DFT results

Calculations on the (101) surface of Y3Ni2Zn (P4/mmm) (6.5 Å film) with HISS (remark: doubtful: it includes the strain energy of another functional's geometry) yield a surface energy γ of 1.5 J/m².
Calculations on the (110) surface of RhCo4 (I4/mmm) (7.2 Å film) with r²SCAN yield a vacuum work function of 4.5 eV.
Calculations on a (010) film of Tl2Se5 (about 12 Å thick, with Te for the outermost Se) with r²SCAN yield a computed direct band gap of 0.516 eV.
Calculations on a P atom occupying a N lattice site (P_N) (next to 3 Ca and 3 Zr) in Ca4Zr3TaN8 (R-3m) (1/16 substitution) with r²SCAN yield a substitution energy of 3.0 eV.
With MS1, we obtain for a P atom occupying a Ge lattice site (P_Ge) in rutile GeO2 (P42/mnm) (1/16 substitution) (remark: doubtful: it includes the strain energy of another functional's geometry) a substitution energy of 1.5 eV.
Calculations on a Sn atom occupying a N lattice site (Sn_N) in Ag3NO3Se (R3c) (1/4 substitution) with HSE (remark: doubtful: it includes the strain energy of another functional's geometry) yield a substitution energy of 0.0 eV.
With GGA-PBEsol, we obtain for a neutral Ba-site vacancy (V_Ba) in Ba2Zn3In2 (C2/m) (simulation box of 28 atoms) a density of states N(E) averaged over approximately EF ± 0.4 eV of 0.698 states/eV per atom.
With MACE-MPA-0 (machine-learned potential), we obtain for FeRhCu2 (I-4m2) an enthalpy of formation of 0.0 eV atom⁻¹.
With r²SCAN, we obtain for an In atom occupying a Si lattice site (In_Si) (site 1 of 2) in LaYSiO5 (Pc) (1/4 substitution) a substitution energy of 7.4 eV.
Calculations on Ca2C3 (Pnnm) with HSE yield a volume of 17 Å³ per atom.
With HSE, we obtain for a neutral Sr-site vacancy (V_Sr) in SrLaRh2N2 (P-4m2) (24-atom supercell, elemental reference states) (remark: doubtful: it includes the strain energy of another functional's geometry) a formation enthalpy of 4.0 eV.
With PBEsol+DMFT, we obtain for a neutral Co-site vacancy (V_Co) in ZrCoC (P-62m) (simulation box of 27 atoms) a max. long-lived d moment (PM state) of 0.654 μ_B and a maximum instantaneous local moment of a d shell of 1.530 μ_B.